[DFT-PBEsol] Cu₂MoBr₆, 2D form: length of lattice vector a = 6.543 Å, out-of-plane distance between the outermost atoms = 2.998 Å